First-principles data

Task: estimate the ωB97M-V//ωB97X-D3(BJ) result for the reaction SnH2(g) + e⁻ → SnH⁻(g) + H(g) (remark: not checked against measurements).
Answer: thermochemical threshold at 0 K 1.50 eV

Task: estimate the RPBE//rev-vdW-DF2 result for the reaction SiF4* → SiF3* + F* on Si-terminated CoSi2(111).
Answer: activation energy from the adsorbed reactant 1.34 eV and apparent activation energy relative to the gas-phase reactant 1.42 eV